First-principles data

When a tetragonal P4mm PbZr0.5Ti0.5O3(001) ferroelectric capacitor with Ir(001) electrodes under short-circuit boundary conditions (17 cation planes thick, ending in PbO, ordered alloy, fcc Ir strained to fit the film, abrupt single-domain model, at the interface that the polarization points away from) is calculated with r2SCAN+rVV10 (remark: not checked against measurements), the surface density of contacts between the film's O and the electrode's Ir is 6.3 per nm², the closest O(film)···Ir(electrode) contact is 1.90 Å, the average contact length d_avg from oxygen in the film to iridium in the electrode is 1.95 Å, the surface density of contacts between the film's Pb and the electrode's Ir is 6.3 per nm², the closest Pb(film)···Ir(electrode) contact is 2.70 Å and the average contact length d_avg from lead in the film to iridium in the electrode is 2.70 Å.